Calculated properties

| Crystal | Space group | System | Method | Result | measured |
|---|---|---|---|---|---|
| PdAsH | Imma | - | anisotropic Eliashberg theory in PBEsol | superconducting transition temperature from anisotropic Eliashberg theory 11.3 K | - |
| RbBaInAs2 | C2/m | - | HSE | V/N 34.5 Å³ per atom | - |
| LaCuCd | P-62m | - | r²SCAN | ω_log (r2SCAN) 9.0 meV; clean-limit London penetration depth (r2SCAN) 72 nm; intrinsic coherence length ξ0 from r²SCAN 99 nm; relative width of the superconducting gap distribution on the Fermi surface (r2SCAN functional) 22 %; twice the first moment of the Eliashberg function α²F(ω) in r2SCAN 78 meV²; thermodynamic critical field Hc at 0 K 36 mT | - |
| Ca2AgAl3 | R-3m | - | r²SCAN | net magnetization 0.00 μB/atom | - |
| Be2SnF6 | C2 | - | HSE | calculated min. direct gap 6.05 eV | - |
| BiO(IO3) | Pca21 | - | r²SCAN+rVV10 | net magnetization 0.00 μB/atom | - |
| PbSbO2Br | Cmcm | - | r²SCAN+rVV10, averaged at 300 K | average hole effective mass 1.46 mₑ | - |
| Cs2PdSe2 | Immm | - | r²SCAN+rVV10 | crystal density 5.55 g/cm^3; formation energy with respect to competing phases -35 meV atom⁻¹; cohesive energy of the solid 3.36 eV per atom | - |
| Li3CuS2 | P-4m2 | temperature: 300, bands: hse06, carriers: holes, doping: 19 | perturbation theory (r²SCAN) | ε∞ used in AMSET 4.9 | - |
| Ti2Ga4Te | P4/nmm | - | r²SCAN+rVV10, from the Fermi surface | mean free-carrier plasma frequency ωpl 3.62 eV | - |
| TiPt3 | I4/mmm | - | r²SCAN | formation enthalpy -0.91 eV per atom | - |
| baria (BaO) | F-43m | - | a calculation of effective masses (r²SCAN on HSE06's structure, without spin-orbit coupling) | average hole effective mass 2.326 mₑ; m*_DOS,e 0.416 mₑ; electron effective mass in the lightest direction 0.421 mₑ; maximum directional electron effective mass 0.421 mₑ; energy of the next band above the CBM at the same k-point, relative to the CBM 4.78 eV; hole DOS mass 8.13 mₑ | BaO (phase not stated): electron mass = 0.86 m_e (500 to 700 K, polaron, Hall mobility) |